First-principles data

| Formula | Space group | Case | Functional | Remark | Result | lab value |
|---|---|---|---|---|---|---|
| rubidium sodium scandium telluride (RbNa2Sc3Te6) | No. 8 | - | r2SCAN meta-GGA | - | lowest zone-centre optic mode frequency (negative when imaginary) 65.86 1/cm | - |
| Ga5As4Sb | No. 119 | - | AM05 | - | mean atomic volume 23.9 Å3/atom | - |
| lithium zinc arsenide | No. 216 | using the LiZnP cell parameters | HSE06 hybrid DFT | - | calculated band-gap energy 1.51 eV | unstrained LiZnAs (F-43m): band gap 1.51 eV |
| BaB2SiS6 | No. 1 | - | HSE06 hybrid DFT | doubtful: it includes the strain energy of another functional's geometry | E_f -0.99 eV per atom | - |
| infinite-layer CaCuO2 | - | +3% (100) biaxial strain | DFT-LDA | - | lowest zone-centre optic mode frequency (negative when imaginary) 31.87 1/cm | - |
| mercury tin selenide (HgSnSe2) | No. 123 | - | HSE06 hybrid DFT | - | near-Fermi-level density of states (DOS, window half-width ≈ 0.2 eV) 0.195 states/eV per atom; mean Fermi speed 9.411 10⁵ m/s; Hill-averaged shear modulus GH 23.72 GPa; Hill-averaged Young's modulus 62.79 GPa; elastic modulus C11 89.72 GPa; elastic modulus C12 50.61 GPa | - |
| Li2TlAsBr6 | R-3 | - | HSE06 hybrid DFT | - | calculated band-gap energy 3.19 eV | - |
| tungsten ruthenium germanide (WRu2Ge) | No. 123 | - | r2SCAN meta-GGA | - | mean atomic volume 14.1 Å3/atom | - |